DFT results

Calculations on spodiosite-type Ca2(PO4)Cl with r2SCAN yield a magnetic moment of 0.00 μB per atom.

Calculations on lead bromide fluoride (PbBrF) [P4/nmm] with r2SCAN yield a magnetic moment of 0.00 μB per atom.

With r2SCAN, we obtain for rock salt lanthanum monosulphide [Fm-3m] a magnetic moment of 0.00 μB per atom.

With r2SCAN, we obtain for Pt8In2P [P4/mmm] a magnetic moment of 0.00 μB per atom.

Calculations on LaPt2Ge2 [P21/c] with r2SCAN yield a magnetic moment of 0.00 μB per atom.

With r²SCAN+rVV10, we obtain for chalcostibite-type copper antimony diselenide a magnetic moment of 0.00 μB per atom.

Calculations on La2Ni2Si [I4/mmm] with r2SCAN yield a magnetic moment of 0.00 μB per atom.

Calculations on YAgPo2 [P-421m] with r²SCAN+rVV10 yield a magnetic moment of 0.00 μB per atom.